[vdW-DF2] PDMAT on a bare Ta(110) slab, coverage 0.81 per nm², reacted: split into TaC8H24N4 (on Ta), C2H4N (on Ta) and 2 × H (on Ta), 1 Ta-N and 2 C-H bonds opened (remark: the same calculation in r2SCAN+rVV10 missed its lab check; other products may be lower): reactive adsorption energy from the gas (negative if exothermic) = -3.75 eV
[vdW-DF2] BCl3 adsorption on the pristine WC(0001) slab with W termination, coverage 1.14 per nm², reacted: split into BCl2 (on W) and Cl (on W), 1 B-Cl bond opened (remark: the same calculation in r2SCAN+rVV10 missed its lab check; other products may be lower): reactive adsorption energy from the gas (negative if exothermic) = -2.01 eV
[rev-vdW-DF2//r2SCAN+rVV10] ZnEt2 adsorbed on β-Si3N4(0001) with 6.0 Cl and 6.0 NH per nm², coverage 0.67 per nm², reacted: split into ZnC2H5Cl (with Cl from the surface, unbound) and C2H5 (on Si), 1 Zn-C bond opened (remark: not checked against measurements; other products may be lower): reactive adsorption energy from the gas (negative if exothermic) = -1.06 eV
[ωB97M-V//r2SCAN+rVV10] NF3 adsorbed on the clean La2O3(0001) surface of the hexagonal phase, coverage 0.83 per nm², reacted: split into NO (with O from the surface, on La and O) and 3 × F (on La), 3 F-N bonds opened (remark: not checked against measurements; other products may be lower): reactive adsorption energy from the gas (negative if exothermic) = -6.77 eV
[rev-vdW-DF2] Ta(NMe2)5 adsorbed on bare NiSi(010), in the setting Pnma, whose b is the shortest axis, coverage 0.44 per nm², reacted: split into TaC8H24N4 (on Ni and Si) and C2H6N (on Ni and Si), 1 Ta-N bond opened (remark: not checked against measurements; the thin slab distorts; the surface is metastable, as it has a lower form; other products may be lower): reactive adsorption energy from the gas (negative if exothermic) = -2.46 eV
[RPBE-D3//r2SCAN+rVV10] atomic N adsorbed on α-quartz SiO2(0001) with 9.7 F per nm², coverage 0.70 per nm², reacted: NO (with O from the surface, on Si) (remark: not checked against measurements; other products may be lower): reactive adsorption energy from the gas (negative if exothermic) = -0.90 eV
[HSE06-D3//r2SCAN+rVV10] F2 on Ge(100)-(2×1) bearing an OH–H pair on every dimer in the same-side (non-alternating) arrangement along the row, coverage 0.78 per nm², reacted: split into 2 × F (on Ge), 1 F-F bond opened (remark: not checked against measurements): reactive adsorption energy from the gas (negative if exothermic) = -6.28 eV
[rev-vdW-DF2//r2SCAN+rVV10] atomic N adsorbed on a free monolayer of MoSe2, coverage 0.66 per nm², reacted: SeN (with Se from the surface, on Mo) (remark: not checked against measurements; other products may be lower): reactive adsorption energy from the gas (negative if exothermic) = -3.23 eV
[ωB97M-V//r2SCAN+rVV10] SiH2Cl2 adsorbed on bare amorphous Al2O3, coverage 0.90 per nm², reacted: split into SiH2Cl (on O) and Cl (on Al), 1 Si-Cl bond opened (remark: not checked against measurements; one small patch, and a learned potential made the glass; other products may be lower): reactive adsorption energy from the gas (negative if exothermic) = -2.57 eV
[rev-vdW-DF2//r2SCAN+rVV10] adsorbed MoF6 on fluorinated bixbyite-phase In2O3(111) with a bridging F density of 3.4 nm⁻², coverage 0.56 per nm², reacted: split into MoOF5 (with O from the surface, on In) and F (on In), 1 Mo-F bond opened (remark: not checked against measurements; other products may be lower): reactive adsorption energy from the gas (negative if exothermic) = -1.95 eV
[RPBE-D3//r2SCAN+rVV10] ClF3 adsorbed on Si(110), with one H on each top Si atom, coverage 0.80 per nm², reacted: split into Cl (on Si) and 3 × F (on Si), 3 Cl-F bonds opened (remark: not checked against measurements; other products may be lower): reactive adsorption energy from the gas (negative if exothermic) = -9.97 eV
[rev-vdW-DF2//r2SCAN+rVV10] HNMe2 adsorbed on GaAs(110), with one OH on each top Ga and one H on each top As, coverage 0.74 per nm², reacted: C2H8N (with H from the surface, unbound) (remark: not checked against measurements; the surface is metastable, as it has a lower form; other products may be lower): reactive adsorption energy from the gas (negative if exothermic) = -1.67 eV